Simulation summary

When the YRh2/Si(110) interface is calculated with r2SCAN with HSE06 band edges (remark: this method failed its lab check), the electron barrier is 0.67 eV and the hole barrier is 0.45 eV.
When monolayer SnSe on Pd(110) is calculated with r2SCAN+rVV10 with HSE06 band edges (remark: the sheet didn't stay whole; this method failed a lab check: a barrier's change between two contacts, against spectra), the electron barrier is 0.828 eV and the hole barrier is 0.717 eV.
We ran r2SCAN with HSE06 band edges on the HfB2/Ge(001) interface (remark: this method failed its lab check) and found that its electron barrier is 0.56 eV and its hole barrier is 0.09 eV.
We ran r2SCAN+rVV10 with HSE06 band edges on a Ba(110) coating on wurtzite-type AlN(11−20) and found that its electron barrier is 2.30 eV.
When Pd(111) on ZnGa2O4(001) (spinel structure) is calculated with r2SCAN+rVV10 with HSE06 band edges, the electron barrier is 1.67 eV.
We ran r2SCAN+rVV10 with HSE06 band edges on monolayer TiS3 on ZrSiS (remark: this method failed a lab check: a barrier's change between two contacts, against spectra) and found that its electron barrier is 0.324 eV and its hole barrier is 0.791 eV.
When SrF2(111) (Fm-3m) covered by NiMnSb(111) (F-43m) is calculated with r2SCAN+rVV10 with HSE06 band edges (remark: this method failed a lab check: a barrier's change between two metals on one substrate), the electron barrier is 2.51 eV and the hole barrier is 6.57 eV.
When the NiZn/AlGaN2(0001) interface is calculated with r2SCAN with HSE06 band edges (remark: this method failed its lab check), the electron barrier is 1.62 eV and the hole barrier is 2.57 eV.
When Ir dopant on the interfacial Ni site of the NiSi2(001)/Si(001) contact (1.69×10¹⁴ per cm²) is calculated with r²SCAN (remark: an idealized interface; this method failed its lab check), the electron barrier is 0.24 eV and the hole barrier is 0.54 eV.
We ran r2SCAN+rVV10 with HSE06 band edges on P213 PtAl(110) on P63mc CdSe(11-20) (remark: this method failed a lab check: a barrier's change between two metals on one substrate) and found that its electron barrier is 0.43 eV and its hole barrier is 1.03 eV.
When ThSiO4(100) (I41/amd) covered by NbAs(101) (I41md) is calculated with r2SCAN+rVV10 with HSE06 band edges (remark: this method failed a lab check: a barrier's change between two metals on one substrate), the electron barrier is 2.30 eV and the hole barrier is 4.51 eV.
We ran r2SCAN+rVV10 with HSE06 band edges on Pnnm CuSe2(101) on F-43m AlAs(100) (remark: this method failed a lab check: a barrier's change between two metals on one substrate) and found that its electron barrier is 1.13 eV and its hole barrier is 0.85 eV.
We ran r2SCAN with HSE06 band edges on MgPd on diamond(111) (remark: this method failed its lab check) and found that its electron barrier is 4.08 eV and its hole barrier is 1.22 eV.
When the TiPdGe/AlGaN2(0001) interface is calculated with r2SCAN with HSE06 band edges (remark: this method failed its lab check), the electron barrier is 1.06 eV and the hole barrier is 3.12 eV.
We ran r2SCAN with HSE06 band edges on the TiAl/O-terminated diamond(001) interface (remark: this method failed its lab check) and found that its electron barrier is 3.29 eV and its hole barrier is 2.01 eV.
We ran r2SCAN with HSE06 band edges on Ru2Si on Si(001), with segregated Pd (remark: this method failed its lab check) and found that its electron barrier is 0.79 eV and its hole barrier is 0.33 eV.